First-principles data

- HfZrS2Se2, F substituting for S (next to 2 Hf and 1 Zr) in a sheet, 1 in 12: r2SCAN lattice constant a 3.702 Å, unit-cell parameter b 12.86 Å, separation of the outermost nuclei along the surface normal 3.185 Å, average distance from the dopant site to its 3 nearest neighbors 2.369 Å, relative variation of the area per atom -1.270 %
- orthorhombic Mo6 Nb5 Ta1 [#71]: r2SCAN lattice constant a 4.550 Å, unit-cell parameter b 6.433 Å, cell length c 13.66 Å, ρ_calc 10.14 g cm⁻³, nearest-neighbor distance averaged over all atoms 2.784 Å, smallest interatomic separation 2.781 Å
- alpha-Ti [P63/mmc], Mg substituting for Ti, 1 in 36: r2SCAN lattice constant a 2.939 Å, cell length c 4.647 Å, average distance from the dopant site to its 12 nearest neighbors 2.928 Å, atomic volume change ΔΩ/Ω_0 0.412 %
- hexagonal Bi1 C2 Ge1 Ti4 [#187]: r2SCAN lattice constant a 3.188 Å, cell length c 13.29 Å, ρ_calc 7.052 g cm⁻³, nearest-neighbor distance averaged over all atoms 2.326 Å, smallest interatomic separation 2.128 Å
- D019 trinickel aluminide: PBEsol lattice constant a 5.005 Å, cell length c 4.025 Å, ρ_calc 7.724 g cm⁻³, nearest-neighbor distance averaged over all atoms 2.472 Å, smallest interatomic separation 2.466 Å [measured: Ni3Al (Pm-3m): density 7.5 g/cm³]
- rhombohedral B6 Ce5 Fe2 [#166]: r2SCAN lattice constant a 5.386 Å, cell length c 20.90 Å
- hexagonal Ge3 Nb2 Ti3 [#193]: r2SCAN lattice constant a 7.639 Å, cell length c 5.303 Å
- hexagonal C3 Si1 W4 [#194], In atom occupying a Si lattice site, 16.7% In doping: r2SCAN lattice constant a 3.130 Å, cell length c 22.35 Å, average distance from the dopant site to its 6 nearest neighbors 2.866 Å, atomic volume change ΔΩ/Ω_0 2.314 %
- rhombohedral Ge3 S3 Sc2 Te3 [#160], P atom occupying a S lattice site (site 3 of 3), 16.7% P doping: r²SCAN+rVV10 lattice constant a 3.875 Å, cell length c 62.92 Å, average distance from the dopant site to its 3 nearest neighbors 2.436 Å, atomic volume change ΔΩ/Ω_0 -0.858 %
- tetragonal Au2 Pd1 Sn1 [#119]: r2SCAN lattice constant a 4.146 Å, cell length c 8.311 Å
- TiFe2Ir [F-43m]: PBEsol lattice constant a 5.912 Å
- hexagonal As4 Ca1 Pd6 [#187], Si atom occupying an As lattice site (9-fold site), substituted fraction x = 1/12: r2SCAN lattice constant a 7.376 Å, cell length c 3.911 Å, average distance from the dopant site to its 9 nearest neighbors 2.532 Å, atomic volume change ΔΩ/Ω_0 -0.938 %
- rhombohedral Pt1 S7 Sn3 Te1 [#160], Nb atom occupying a Pt lattice site, substituted fraction x = 1/4: r2SCAN lattice constant a 7.583 Å, cell length c 17.73 Å, average distance from the dopant site to its 6 nearest neighbors 2.510 Å, atomic volume change ΔΩ/Ω_0 0.325 %
- tetragonal ordered In0.25Ga0.25Al0.5N [#121], Sn atom occupying an Al lattice site, substituted fraction x = 1/8: r2SCAN lattice constant a 4.617 Å, cell length c 9.147 Å, average distance from the dopant site to its 4 nearest neighbors 2.099 Å, atomic volume change ΔΩ/Ω_0 3.320 %
- MnNiS4, sheet: r2SCAN lattice constant a 3.335 Å, unit-cell parameter b 5.763 Å, separation of the outermost nuclei along the surface normal 2.566 Å
- tetragonal Cr1 Pt12 Sn3 [#123], Ni atom occupying a Pt lattice site (site 2 of 5), substituted fraction x = 1/24: PBEsol lattice constant a 3.958 Å, cell length c 15.87 Å, average distance from the dopant site to its 12 nearest neighbors 2.786 Å, atomic volume change ΔΩ/Ω_0 -0.822 %
- Mg2Pt3Ga2 [R-3m], Al substituting for Ga, 1 in 14: r2SCAN lattice constant a 4.323 Å, cell length c 21.26 Å, average distance from the dopant site to its 10 nearest neighbors 2.739 Å, atomic volume change ΔΩ/Ω_0 -0.023 %
- C40 chromium disilicide, Cu atom occupying a Cr lattice site, substituted fraction x = 1/9: r2SCAN lattice constant a 4.388 Å, cell length c 6.339 Å, average distance from the dopant site to its 10 nearest neighbors 2.532 Å, atomic volume change ΔΩ/Ω_0 1.679 %
- monoclinic Ba2 O7 Si2 Zn1 [#15]: r2SCAN lattice constant a 8.439 Å, unit-cell parameter b 10.74 Å, cell length c 8.448 Å, cell angle beta (conventional cell) 111.1 °
- YSc2N3 [Pmmn], C substituting for N (next to 4 Sc and 2 Y), 4.17% C: r2SCAN lattice constant a 3.274 Å, unit-cell parameter b 4.671 Å, cell length c 9.846 Å, average distance from the dopant site to its 6 nearest neighbors 2.344 Å, atomic volume change ΔΩ/Ω_0 0.501 %
- orthorhombic Sc3 Se1 [#62]: r2SCAN lattice constant a 6.588 Å, unit-cell parameter b 8.769 Å, cell length c 6.036 Å
- L21 ZrCo2Al, Ti atom occupying a Zr lattice site, substituted fraction x = 1/8: PBEsol lattice constant a 5.967 Å, average distance from the dopant site to its 8 nearest neighbors 2.515 Å, atomic volume change ΔΩ/Ω_0 -1.401 %
- tetragonal Gd1 Pd1 Sb2 [#129]: PBEsol lattice constant a 4.387 Å, cell length c 9.499 Å, ρ_calc 9.213 g cm⁻³, nearest-neighbor distance averaged over all atoms 2.921 Å, smallest interatomic separation 2.691 Å
- orthorhombic ordered Ga0.75Al0.25P [#24], Pb atom occupying an Al lattice site, substituted fraction x = 1/4: r2SCAN lattice constant a 5.508 Å, unit-cell parameter b 5.508 Å, cell length c 22.02 Å, average distance from the dopant site to its 4 nearest neighbors 2.651 Å, atomic volume change ΔΩ/Ω_0 2.641 %
- tetragonal Hf2 In1 Pt2 Sb1 [#122]: r2SCAN lattice constant a 6.334 Å, cell length c 12.71 Å, ρ_calc 12.81 g cm⁻³, nearest-neighbor distance averaged over all atoms 2.734 Å, average nearest-neighbor distance around In (CN = 10) 2.997 Å
- Al5Si [P31m], Ge substituting for Si, 1 in 12: r2SCAN (remark: doubtful: the k-mesh, or the interpolation on it, may be too coarse) lattice constant a 4.889 Å, cell length c 4.535 Å
- trigonal Gd1 In1 Ir1 [#157], Rh atom occupying an Ir lattice site (next to 6 Gd and 3 In), substituted fraction x = 1/9: PBEsol lattice constant a 7.433 Å, cell length c 3.945 Å, average distance from the dopant site to its 9 nearest neighbors 2.940 Å, atomic volume change ΔΩ/Ω_0 0.002 %
- WMo3S2Se6 [Pmm2]: r²SCAN+rVV10 lattice constant a 3.269 Å, unit-cell parameter b 12.99 Å, cell length c 5.663 Å
- rhombohedral Hf5 N7 Nb1 Ti1 [#160]: r2SCAN lattice constant a 3.167 Å, cell length c 54.16 Å
- B2 IrAl [#221], Pd atom occupying an Ir lattice site, substituted fraction x = 1/16: r2SCAN lattice constant a 2.998 Å, average distance from the dopant site to its 8 nearest neighbors 2.594 Å, atomic volume change ΔΩ/Ω_0 0.415 %
- L12 Fe3Ge, Cd atom occupying a Ge lattice site, substituted fraction x = 1/8: PBEsol lattice constant a 3.605 Å, average distance from the dopant site to its 12 nearest neighbors 2.596 Å, atomic volume change ΔΩ/Ω_0 1.815 %
- Cu2HgSnTe4 [I-42m], Ti substituting for Hg, 1 in 4: r2SCAN lattice constant a 6.256 Å, cell length c 12.35 Å, average distance from the dopant site to its 4 nearest neighbors 2.671 Å, atomic volume change ΔΩ/Ω_0 -0.240 %